Simulation summary

amorphous InGaZnO4 (cooled at 270 K/ps), Zn atom (bonded to 4 O; 2.49 Å from the defect) at interstitial H (charge +1; as a hydroxyl; nearest metals Ga at 2.5 Å, Zn at 2.5 Å, Ga at 2.7 Å, Ga at 3.4 Å and In at 3.4 Å)
functional: r2SCAN meta-GGA
remark: such values missed their lab check; a learned potential made the glass
⁶⁷Zn quadrupolar coupling constant C_Q: -21.1 MHz
electric field gradient asymmetry parameter: 0.71